Simulation summary

[r2SCAN shifted to the HSE06 gap] Cs2Rb3TlF6 [C2/m]: direct absorption onset at α = 1 μm⁻¹ = 5.59 eV, theoretical onset–gap separation (E_onset − E_gap) = 0.01 eV, direct absorption onset at α = 10 μm⁻¹ = 5.61 eV, α_direct at λ = 589 nm = 0.00 per μm, ideal solar cell efficiency for a 0.5 μm thick absorber with direct absorption only = 0.0 %
[r2SCAN shifted to the HSE06 gap] In3Al2F9 [R-3c]: direct absorption onset at α = 1 μm⁻¹ = 4.78 eV, theoretical onset–gap separation (E_onset − E_gap) = 0.11 eV, direct absorption onset at α = 10 μm⁻¹ = 4.82 eV, α_direct at λ = 589 nm = 0.00 per μm, ideal solar cell efficiency for a 0.5 μm thick absorber with direct absorption only = 0.0 %
[r2SCAN shifted to the HSE06 gap] Na2AgMgF6 [P2_1/c]: direct absorption onset at α = 1 μm⁻¹ = 3.16 eV, theoretical onset–gap separation (E_onset − E_gap) = 0.01 eV, direct absorption onset at α = 10 μm⁻¹ = 4.47 eV, α_direct at λ = 589 nm = 0.00 per μm, ideal solar cell efficiency for a 0.5 μm thick absorber with direct absorption only = 1.2 %
[r2SCAN+U shifted to the HSE06 gap] CsCrSnF6 [Cm]: direct absorption onset at α = 1 μm⁻¹ = 5.05 eV, theoretical onset–gap separation (E_onset − E_gap) = 0.10 eV, direct absorption onset at α = 10 μm⁻¹ = 6.40 eV, α_direct at λ = 589 nm = 0.00 per μm, ideal solar cell efficiency for a 0.5 μm thick absorber with direct absorption only = 0.0 %
[r2SCAN+rVV10 shifted to the HSE06 gap] NaTlCa2Br6 [R3]: direct absorption onset at α = 1 μm⁻¹ = 4.85 eV, theoretical onset–gap separation (E_onset − E_gap) = 0.05 eV, direct absorption onset at α = 10 μm⁻¹ = 5.38 eV, α_direct at λ = 589 nm = 0.00 per μm, ideal solar cell efficiency for a 0.5 μm thick absorber with direct absorption only = 0.0 %
[r2SCAN shifted to the HSE06 gap] BaLaAgO3 [P2_1/m]: direct absorption onset at α = 1 μm⁻¹ = 4.17 eV, theoretical onset–gap separation (E_onset − E_gap) = 0.09 eV, direct absorption onset at α = 10 μm⁻¹ = 4.34 eV, α_direct at λ = 589 nm = 0.00 per μm, ideal solar cell efficiency for a 0.5 μm thick absorber with direct absorption only = 0.0 %
[r2SCAN+U shifted to the HSE06 gap] SrCrF5 [P2_1/c]: direct absorption onset at α = 1 μm⁻¹ = 5.45 eV, theoretical onset–gap separation (E_onset − E_gap) = 0.32 eV, direct absorption onset at α = 10 μm⁻¹ = 6.99 eV, α_direct at λ = 589 nm = 0.00 per μm, ideal solar cell efficiency for a 0.5 μm thick absorber with direct absorption only = 0.0 %
[r2SCAN+rVV10 shifted to the HSE06 gap] CH3NdO7S [P4_1] (remark: 4f levels left out): direct absorption onset at α = 1 μm⁻¹ = 6.67 eV, theoretical onset–gap separation (E_onset − E_gap) = 0.23 eV, direct absorption onset at α = 10 μm⁻¹ = 7.47 eV, α_direct at λ = 589 nm = 0.00 per μm, ideal solar cell efficiency for a 0.5 μm thick absorber with direct absorption only = 0.0 %
[r2SCAN shifted to the HSE06 gap] silicon(IV) oxide [C222]: direct absorption onset at α = 1 μm⁻¹ = 9.18 eV, theoretical onset–gap separation (E_onset − E_gap) = 1.52 eV, direct absorption onset at α = 10 μm⁻¹ = 9.51 eV, α_direct at λ = 589 nm = 0.00 per μm, ideal solar cell efficiency for a 0.5 μm thick absorber with direct absorption only = 0.0 %
[r2SCAN+U+rVV10 shifted to the HSE06 gap] MnUCl6 [P-31c]: direct absorption onset at α = 1 μm⁻¹ = 3.08 eV, theoretical onset–gap separation (E_onset − E_gap) = 0.04 eV, direct absorption onset at α = 10 μm⁻¹ = 4.57 eV, α_direct at λ = 589 nm = 0.00 per μm, ideal solar cell efficiency for a 0.5 μm thick absorber with direct absorption only = 1.4 %
[r2SCAN+U shifted to the HSE06 gap] NiNb2O6 [P1]: direct absorption onset at α = 1 μm⁻¹ = 3.74 eV, theoretical onset–gap separation (E_onset − E_gap) = 0.52 eV, direct absorption onset at α = 10 μm⁻¹ = 4.13 eV, α_direct at λ = 589 nm = 0.00 per μm, ideal solar cell efficiency for a 0.5 μm thick absorber with direct absorption only = 0.5 %
[r2SCAN shifted to the HSE06 gap+SOC] YBi7Ti6O24 [P1]: direct absorption onset at α = 1 μm⁻¹ = 4.07 eV, theoretical onset–gap separation (E_onset − E_gap) = 0.52 eV, direct absorption onset at α = 10 μm⁻¹ = 4.37 eV, α_direct at λ = 589 nm = 0.00 per μm, ideal solar cell efficiency for a 0.5 μm thick absorber with direct absorption only = 0.0 %